HSE12s run on orthorhombic TaTi3Ge2Si6 [C222], neutral Si-site vacancy (V_Si) (14-fold site), 24-site supercell finished: density of states within about 0.4 eV of the Fermi level = 0.339 states/eV per atom
r2SCAN+rVV10 run on triclinic Sn6Te7S2 [P1] finished: density of states within about 0.4 eV of the Fermi level = 0.425 states/eV per atom, energy of mixing from Sn2Te3 and Sn2S3 in the R-3m structure = 24.61 meV/atom
rMS-RPBEl run on rhombohedral BiSrBaAt [R3m] (remark: doubtful: it includes the strain energy of another functional's geometry) finished: formation energy = -1.3 eV per atom
DFT (r2SCAN) run on monoclinic Cu4Pt3(100) [C2/m], 10.4 Å thin film finished: surface energy = 1.8 J/m²
r2SCAN+D3(BJ)-ATM run on Ag2ZnSiS4 [Pmn21], B substituting for Si, 1 in 4 finished: substitution energy = 1.8 eV
SevenNet-0+D3(BJ) (machine-learned potential) run on monoclinic ordered Ge0.5Si0.5O2 [Pc], neutral O-site vacancy (V_O) (site 4 of 4), 24-atom supercell, referenced to the pure elements finished: formation energy = 3.4 eV
HSE06+D3 run on monoclinic ordered W0.5Mo0.5STe [P2/m] finished: calculated smallest direct gap = 1.704 eV
r2SCAN+rVV10 run on trigonal MnSeTe [P3m1], two-dimensional (2D) nanosheet, 2L finished: cleavage energy = 0.4 J/m²
DFT (PBEsol) run on rhombohedral Al4CuNi2 [R-3m] finished: density of states within about 0.2 eV of the Fermi level = 0.348 states/eV per atom, shear modulus (Hill average) = 59.48 GPa, Young's modulus (Hill average) = 156.0 GPa, elastic constant C11 = 239.7 GPa, elastic constant C12 = 112.3 GPa, elastic constant C13 = 74.76 GPa
DFT (r2SCAN) run on tetragonal Bi2Cd [I4_122], Ag-on-Cd substitution (Ag_Cd), 1 out of 8 finished: density of states within about 0.4 eV of the Fermi level = 0.424 states/eV per atom
SOGGA run on Ba3RuN3 [P63/m], neutral N vacancy, 28-atom cell finished: density of states within about 0.4 eV of the Fermi level = 0.691 states/eV per atom
hybrid DFT (HSE06) run on monoclinic CrCu2Na2Te4(010) [C2/m], 4.0 Å thin film finished: density of states within about 0.2 eV of the Fermi level = 0.250 states/eV per atom, spin polarisation near the Fermi level = 94.01 %, largest spin moment on one atom = 3.413 μB
DFT (r2SCAN) run on rhombohedral AlTi2N [R3m], vanadium-on-Ti substitution (site 2 of 2), 1 out of 14 finished: lattice constant a = 2.955 Å, lattice constant c = 20.54 Å, mean distance from the doped site to its 3 nearest neighbours = 2.053 Å, change in volume per atom = -1.020 %
hybrid DFT (HSE06) run on MoIr3 [P63/mmc], Au substituting for Ir, 1 in 18 finished: density of states within about 0.4 eV of the Fermi level = 0.503 states/eV per atom
PET-MAD-S 1.6 (machine-learned potential) run on cubic AgAuCa2 [Fm-3m], Pb-on-Au substitution (Pb_Au), 1 out of 8 finished: substitution energy = 0.0 eV
sX-LDA run on rhombohedral LiN3(11-20) [R-3m], 9.7 Å thin film finished: ionization energy = 6.7 eV
SevenNet-l3i5 (machine-learned potential) run on tetragonal Co4RhTi5(110) [P4/mmm], 8.3 Å thin film finished: surface energy = 1.4 J/m²
DFT (r2SCAN) run on Al4TiGeO10 [Amm2], Si substituting for Al (site 2 of 2), 12.5% Si finished: calculated widest gap near the Fermi level = 3.594 eV, calculated gap between filled and empty levels = 0.085 eV
PET-OMAD-S (machine-learned potential) run on orthorhombic ordered Cd0.2Zn0.8S(100) [Imm2], 7.7 Å thin film finished: surface energy = 0.5 J/m²
hybrid DFT (HSE06) run on tetragonal Ga3Mn2 [P4/m] (remark: doubtful: it includes the strain energy of another functional's geometry) finished: formation energy = 0.0 eV per atom
MS-B86bl run on tetragonal SnSr2Sb2(100) [P4/mbm], 8.2 Å thin film finished: work function = 2.5 eV
DFT (r2SCAN) run on FeRh4AuGa2 [P4/mmm], neutral Au vacancy, 32-atom cell, from the pure elements (remark: doubtful: it relaxed to a cell whose proportions differ from the given one's by over 8%) finished: formation energy = 0.6 eV
PET-MAD-S 1.6 (machine-learned potential) run on tetragonal Al6As5Sb [P-4m2], P-on-As substitution (P_As) (site 3 of 3), 1 out of 20 finished: substitution energy = -0.2 eV
rev-vdW-DF2 run on Nb2Sn3S6Se4 [Cm], sheet, 2 layers (remark: doubtful) finished: electron affinity = 5.7 eV